{"compound": "Rh2B", "space_group": "Pnnm, #58", "system": "(001)-oriented surface, 9.4-Å-thick slab", "method": "HISS+SOC", "calculated VBM–CBM gap [eV]": 0.00}
{"compound": "In2TiZnN", "space_group": "P4/mmm", "method": "r2SCAN meta-GGA", "calculated VBM–CBM gap [eV]": 0.00}
{"compound": "Mo3B4", "space_group": "Immm, #71", "method": "HSE06 hybrid DFT", "calculated VBM–CBM gap [eV]": 0.00}
{"compound": "CsNaZnS2", "system": "(001)-cut slab, ca. 8 Å thick, in the ordered crystal's own setting", "method": "HSE06 hybrid DFT", "calculated VBM–CBM gap [eV]": 3.07}
{"compound": "Sr2AuIn3", "space_group": "Cm, #8", "system": "(010)-oriented surface, 7.3-Å-thick slab", "method": "r²SCAN+SOC", "calculated VBM–CBM gap [eV]": 0.00}
{"compound": "Pb3S2I2", "space_group": "C2/m, #12", "method": "HISS+SOC", "calculated VBM–CBM gap [eV]": 1.68}
{"compound": "Fe2CoPd3", "space_group": "P4/mmm, #123", "system": "(110)-oriented surface, 5.6-Å-thick slab", "method": "HSE12s", "calculated VBM–CBM gap [eV]": 0.00}
{"compound": "Fe3N2", "space_group": "Pnma, #62", "system": "(001)-oriented surface, 22.0-Å-thick slab", "method": "HISS", "calculated VBM–CBM gap [eV]": 0.00}
{"compound": "MgSc4Al5", "space_group": "P4/mmm", "system": "(101) surface, 6.2 Å film", "method": "r2SCAN meta-GGA", "calculated VBM–CBM gap [eV]": 0.00}
{"compound": "NbCr2SeS5", "space_group": "Cm", "method": "rev-vdW-DF2", "calculated VBM–CBM gap [eV]": 0.00}
{"compound": "Sr5AgZn4", "space_group": "P4/mmm, #123", "method": "HSE06 hybrid DFT", "calculated VBM–CBM gap [eV]": 0.00}
{"compound": "η-Ti3N2", "space_group": "R-3m", "system": "(11-20) surface, 4.5 Å film", "method": "r2SCAN meta-GGA", "calculated VBM–CBM gap [eV]": 0.00}
{"compound": "Ti2ZnO", "space_group": "Cmcm, #63", "system": "(001)-oriented surface, 10.3-Å-thick slab", "method": "HSE06 hybrid DFT", "calculated VBM–CBM gap [eV]": 0.00}
{"compound": "La6Ni4N6SbP3", "space_group": "Amm2", "method": "HSE06 hybrid DFT", "calculated VBM–CBM gap [eV]": 0.00}
{"compound": "ordered Hf2.5Ti0.5Rh2", "space_group": "P4/mmm, #123", "method": "MVS", "calculated VBM–CBM gap [eV]": 0.00}
{"compound": "Ti3Ge2", "space_group": "P4/mbm, #127", "system": "(100)-oriented surface, 10.1-Å-thick slab", "method": "WC", "calculated VBM–CBM gap [eV]": 0.00}
{"compound": "MgTi4N5", "space_group": "Immm", "system": "(001) surface, 22.4 Å film", "method": "HISS", "calculated VBM–CBM gap [eV]": 0.00}
{"compound": "BaZnIn", "space_group": "C2/m", "system": "(010) surface, 5.0 Å film", "method": "HSE06 hybrid DFT", "calculated VBM–CBM gap [eV]": 0.00}
{"compound": "ordered CdSe0.75Te0.25", "space_group": "R3m, #160", "system": "(11-20)-oriented surface, 6.6-Å-thick slab", "method": "HSE06 hybrid DFT", "calculated VBM–CBM gap [eV]": 2.25}
{"compound": "MoWVSe6", "space_group": "Cm, #8", "method": "rev-vdW-DF2", "calculated VBM–CBM gap [eV]": 0.00}
{"compound": "PtCu3", "space_group": "P63/mmc, #194", "system": "(0001)-oriented surface, 10.6-Å-thick slab", "method": "HSE06 hybrid DFT", "calculated VBM–CBM gap [eV]": 0.00, "lab value": "bulk PtCu3 (disordered fcc (A1), Fm-3m): band gap = 0 eV (metallic, no gap)"}
{"compound": "U3WN8", "space_group": "Pm-3m", "method": "DFT (PBEsol)", "calculated VBM–CBM gap [eV]": 0.51}
{"compound": "TaMoTe4", "space_group": "Pmn21, #31", "method": "DFT-LDA", "calculated VBM–CBM gap [eV]": 0.00}
{"compound": "ScHI2", "space_group": "Cmcm", "method": "HSE06+D3", "calculated VBM–CBM gap [eV]": 2.93}
{"compound": "Ba2RhNi2", "space_group": "R-3m", "system": "(11-20) surface, 4.2 Å film", "method": "HSE06 hybrid DFT", "calculated VBM–CBM gap [eV]": 0.00}
{"compound": "RaCa2Sb2", "space_group": "P-3m1, #164", "system": "(10-11)-oriented surface, 11.9-Å-thick slab", "method": "N12", "calculated VBM–CBM gap [eV]": 1.20}
{"compound": "Y6Al2C", "system": "(111) film, about 11 Å thick (on the ordered crystal's own axes)", "method": "HSE06 hybrid DFT", "calculated VBM–CBM gap [eV]": 0.00}
{"compound": "ScGeO", "space_group": "P4/nmm, #129", "system": "(100)-oriented surface, 9.2-Å-thick slab", "method": "HSE06 hybrid DFT", "calculated VBM–CBM gap [eV]": 0.00}
{"compound": "Y4HfN5", "space_group": "I4/m, #87", "system": "(110)-oriented surface, 5.3-Å-thick slab", "method": "HSE12s", "calculated VBM–CBM gap [eV]": 0.00}
{"compound": "TiCr2Te6", "space_group": "C2/m, #12", "method": "OFR2", "calculated VBM–CBM gap [eV]": 0.00}
{"compound": "lanthanum indate", "space_group": "P21/m, #11", "method": "HISS+SOC", "calculated VBM–CBM gap [eV]": 4.58}
{"compound": "Sc2Ge", "space_group": "P4/nmm", "method": "HSE06 hybrid DFT", "calculated VBM–CBM gap [eV]": 0.00}